Computed values

crystal & case & functional & remark & result \\
\hline
HBr adsorbed on bare GaSb(110) & coverage 0.63 per nm², intact & rev-vdW-DF2//r2SCAN+rVV10 & the same calculation in r2SCAN+rVV10 missed its lab check; at best metastable, as a reacted form is lower in r2SCAN+rVV10 & adsorption energy, defined as E(adsorbate/surface) − E(surface) − E(free adsorbate) -0.28 eV \\
adsorbed SiCl4 on the silicon-terminated (111) surface of C54-phase TiSi2 already bearing 10.3 chlorine adatoms per square nanometer & 1.36 nm² cell & optB88-vdW//rev-vdW-DF2 & the same calculation in rev-vdW-DF2 missed its lab check on clean surfaces; the surface itself rearranges; the layer rearranges into a lower form than its reference; an adsorbed state may be short-lived; the layer has a lower arrangement that the search missed; may include a further rebuilding of the surface & energy of adsorption (negative = exothermic) -0.57 eV; ΔE_ads relative to the clean surface (positive = weaker adsorption) -0.08 eV \\
Al(N(CH3)2)3 adsorbed on Al/Ni-terminated NiAl(110) precovered with 3.0 (Cp) per nm² & 1.64 nm² cell & r2SCAN+rVV10//rev-vdW-DF2 & the same calculation in rev-vdW-DF2 missed its lab check on clean surfaces & energy of adsorption (negative = exothermic) -0.90 eV \\
SiH2I2 on the fully Si–Cl terminated Si(111) surface & coverage 0.87 per nm², intact & HSE06-D3//r2SCAN+rVV10 & not checked against measurements & adsorption energy, defined as E(adsorbate/surface) − E(surface) − E(free adsorbate) -0.46 eV \\
SiF4 on the bare In0.5Ga0.5As(110) surface & coverage 0.69 per nm², intact & HSE06-D3//r2SCAN+rVV10 & the same calculation in r2SCAN+rVV10 missed its lab check; the alloy is an ordered stand-in & adsorption energy, defined as E(adsorbate/surface) − E(surface) − E(free adsorbate) -0.43 eV \\
MoOCl4 adsorbed on Mo(321) precovered with 16.2 B per nm² & 1.11 nm² cell & RPBE//rev-vdW-DF2 & the same calculation in rev-vdW-DF2 missed its lab check on clean surfaces; it may split as it lands; the search may have missed a lower arrangement of the layer & energy of adsorption (negative = exothermic) -2.04 eV; ΔE_ads relative to the clean surface (positive = weaker adsorption) 2.61 eV \\
atomic Cl adsorbed on Si-terminated CoSi2(111) precovered with 9.0 Cl per nm² & 1.12 nm² cell & rev-vdW-DF2 & this method missed its lab check on clean surfaces; the surface itself rearranges; the layer rearranges into a higher form than its reference, and a lower one may exist; may include a further rebuilding of the surface & energy of adsorption (negative = exothermic) -2.41 eV; ΔE_ads relative to the clean surface (positive = weaker adsorption) 0.82 eV \\
CoCp(CO)2 adsorbed on GaN(0001), with OH on three in four of the top Ga atoms and H2O on the rest & coverage 0.95 per nm², intact & HSE06-D3//r2SCAN+rVV10 & not checked against measurements; the slab has an unscreened polarization field; the surface is metastable, as it has a lower form & adsorption energy, defined as E(adsorbate/surface) − E(surface) − E(free adsorbate) -0.62 eV \\
SiH3Cl on the Si-terminated (112) surface of tetragonal MoSi2 bearing 4.0 PF3 species per nm² & 1.24 nm² cell & optB88-vdW//rev-vdW-DF2 & the same calculation in rev-vdW-DF2 missed its lab check on clean surfaces; an adsorbed state may be short-lived; the layer has a lower arrangement that the search missed; the search may have missed a lower arrangement of the layer & energy of adsorption (negative = exothermic) -0.54 eV; ΔE_ads relative to the clean surface (positive = weaker adsorption) -0.15 eV \\
CoCp(CO)2 adsorbed on hydroxylated wurtzite ZnO(10-10), with 3.0 terminal OH, 3.0 bridging OH and 3.0 H2O per nm² & coverage 0.75 per nm², intact & rev-vdW-DF2//r2SCAN+rVV10 & not checked against measurements & adsorption energy, defined as E(adsorbate/surface) − E(surface) − E(free adsorbate) -0.52 eV \\
HCN adsorbed on Si-terminated Mo3Si(110) with 17.7 × 10¹⁴ atoms/cm² of predeposited Si & 1.35 nm² cell & rev-vdW-DF2 & this method missed its lab check on clean surfaces; the search may have missed a lower arrangement of the layer & energy of adsorption (negative = exothermic) -1.46 eV; ΔE_ads relative to the clean surface (positive = weaker adsorption) 0.09 eV \\
ruthenocene on clean Cu(110) & coverage 0.93 per nm², intact & rev-vdW-DF2 & the same calculation in r2SCAN+rVV10 missed its lab check; partly dissociated, with a bond stretched by over 18% & adsorption energy, defined as E(adsorbate/surface) − E(surface) − E(free adsorbate) -0.55 eV \\
RhF6 adsorbed on B-precovered Rh(111) with 23.8 B atoms per nm² & 1.01 nm² cell & RPBE//rev-vdW-DF2 & the same calculation in rev-vdW-DF2 missed its lab check on clean surfaces; the surface itself rearranges; the layer rearranges into a lower form than its reference; an adsorbed state may be short-lived; the layer has a lower arrangement that the search missed & energy of adsorption (negative = exothermic) -6.53 eV \\
SiH4 adsorbed on the CH3O-precovered Si-terminated TaSi2(10-12) surface (7.9 CH3O/nm²) & 1.53 nm² cell & rev-vdW-DF2 & this method missed its lab check on clean surfaces; the surface itself rearranges; the layer rearranges into a lower form than its reference; an adsorbed state may be short-lived; it may split as it lands; the layer has a lower arrangement that the search missed; the search may have missed a lower arrangement of the layer; may include a further rebuilding of the surface & energy of adsorption (negative = exothermic) -0.20 eV \\
NO adsorbed on bare Cu2O(111) & coverage 0.81 per nm², intact & r2SCAN+rVV10 & not checked against measurements; distant slab atoms move, so it may depend on the cell's size; the surface is metastable, as it has a lower form & adsorption energy, defined as E(adsorbate/surface) − E(surface) − E(free adsorbate) -1.29 eV \\
Ta(NMe2)5 adsorbed on fluorinated bixbyite In2O3(111), with 3.4 bridging F per nm² & coverage 0.56 per nm², intact & ωB97M-V//r2SCAN+rVV10 & not checked against measurements; a bond of the surface opens & adsorption energy, defined as E(adsorbate/surface) − E(surface) − E(free adsorbate) -2.17 eV \\
Al(C2H5)3 adsorbed on RuAl(110) exposing both Al and Ru atoms & - & optB88-vdW//rev-vdW-DF2 & the same calculation in rev-vdW-DF2 missed its lab check & energy of adsorption (negative = exothermic) -2.31 eV; formation energy w.r.t. Al(s) + CH4(g) + H2(g) 1.89 eV \\
Zr(NEtMe)4 adsorbed on hydroxylated β-Ga2O3(010), with 5.8 terminal OH and 5.8 bridging OH per nm² & coverage 0.49 per nm², intact & ωB97M-V//r2SCAN+rVV10 & not checked against measurements; at best metastable, as a reacted form is lower in r2SCAN+rVV10 & adsorption energy, defined as E(adsorbate/surface) − E(surface) − E(free adsorbate) -1.66 eV \\
Mo(CO)6 adsorbed on chlorinated m-HfO2(-111) (2.3 nm⁻² terminal Cl, 6.9 nm⁻² bridging Cl) & coverage 0.76 per nm², intact & r2SCAN+rVV10 & not checked against measurements & adsorption energy, defined as E(adsorbate/surface) − E(surface) − E(free adsorbate) -0.48 eV \\
RuCp2 adsorbed on Ge(110), with one H on each top Ge atom & coverage 0.74 per nm², intact & r2SCAN+rVV10 & not checked against measurements & adsorption energy, defined as E(adsorbate/surface) − E(surface) − E(free adsorbate) -0.41 eV \\
Si3H8 adsorbed on Ni/Si-terminated NiSi(111) precovered with 0.6 iPr-dad per nm² & 1.54 nm² cell, iPr-dad: 1,4-diisopropyl-1,4-diazabutadiene & rev-vdW-DF2 & this method missed its lab check on clean surfaces; an adsorbed state may be short-lived & energy of adsorption (negative = exothermic) -0.65 eV \\
NO on CH2CHCH2-precovered Ir(111) (2.9 CH2CHCH2/nm²) & 1.03 nm² cell & optB88-vdW//rev-vdW-DF2 & the same calculation in rev-vdW-DF2 missed its lab check on clean surfaces & energy of adsorption (negative = exothermic) -2.25 eV; ΔE_ads relative to the clean surface (positive = weaker adsorption) -0.11 eV \\
octafluorocyclobutane adsorbed on α-cristobalite SiO2(101) with 4.9 F per nm² & coverage 0.61 per nm², intact & r2SCAN+rVV10 & not checked against measurements & adsorption energy, defined as E(adsorbate/surface) − E(surface) − E(free adsorbate) -0.41 eV \\
Ni(CO)4 on nickel-terminated δ-Ni2Si(100) (axes b < a < c) with a pre-existing CO coverage of 3.8 per nm² & 1.05 nm² cell & optB88-vdW//rev-vdW-DF2 & the same calculation in rev-vdW-DF2 missed its lab check on clean surfaces; the layer rearranges into a higher form than its reference, and a lower one may exist; it may split as it lands & energy of adsorption (negative = exothermic) -1.85 eV \\
Cl/NbSi2(10-12) (adatom, Si-terminated surface, preadsorbed O at 13.7 nm⁻²) & 1.53 nm² cell & optB88-vdW//rev-vdW-DF2 & the same calculation in rev-vdW-DF2 missed its lab check on clean surfaces; the surface itself rearranges; the layer rearranges into a lower form than its reference; the layer has a lower arrangement that the search missed; may include a further rebuilding of the surface & energy of adsorption (negative = exothermic) -4.45 eV \\
N2H4 adsorbed on the (0001) surface of Ru precovered with 1.9 chd per nm² & 1.59 nm² cell, chd: 1,3-cyclohexadiene & optB88-vdW//rev-vdW-DF2 & the same calculation in rev-vdW-DF2 missed its lab check on clean surfaces & energy of adsorption (negative = exothermic) -1.29 eV \\
Al(C2H5)3 adsorbed on the Br-precovered (6.9 nm⁻²), Al/Sc-terminated Al3Sc(111) surface & 1.16 nm² cell & RPBE//rev-vdW-DF2 & the same calculation in rev-vdW-DF2 missed its lab check on clean surfaces & energy of adsorption (negative = exothermic) 0.36 eV \\
AlH2(CH3O)/D0_23-ZrAl3(110) (Al-terminated) & - & RPBE//rev-vdW-DF2 & the same calculation in rev-vdW-DF2 missed its lab check & energy of adsorption (negative = exothermic) -1.87 eV; formation energy relative to Al(s), CH4(g), H2O(g) and H2(g) -0.43 eV \\
adsorbed CH3C(CH2)CH3 on Al-terminated Ni2Al3(10-11) & - & RPBE//rev-vdW-DF2 & the same calculation in rev-vdW-DF2 missed its lab check & energy of adsorption (negative = exothermic) -0.64 eV; formation energy ΔEf with respect to gaseous CH4 and H2 3.03 eV \\
RhF6 adsorbed on Si-terminated MnP-type RhSi(011) (axes b < a < c) precovered with 10.1 F per nm² & 1.58 nm² cell & r2SCAN+rVV10//rev-vdW-DF2 & the same calculation in rev-vdW-DF2 missed its lab check on clean surfaces; the surface itself rearranges; it may split as it lands; the layer has a lower arrangement that the search missed; may include a further rebuilding of the surface & energy of adsorption (negative = exothermic) -6.51 eV \\
HBr adsorbate on an AlN(10-10) slab whose top Al each carry one F and whose top N each carry one H & coverage 1.08 per nm², intact & ωB97M-V//r2SCAN+rVV10 & not checked against measurements & adsorption energy, defined as E(adsorbate/surface) − E(surface) − E(free adsorbate) -0.43 eV \\
SiH3N(CH3)2 adsorbed on Ru/Si-terminated CsCl-type RuSi(110) precovered with 2.1 tmm per nm² & 0.97 nm² cell, tmm: trimethylenemethane & optB88-vdW//rev-vdW-DF2 & the same calculation in rev-vdW-DF2 missed its lab check on clean surfaces; an adsorbed state may be short-lived; it may split as it lands & energy of adsorption (negative = exothermic) -1.74 eV; ΔE_ads relative to the clean surface (positive = weaker adsorption) 0.20 eV \\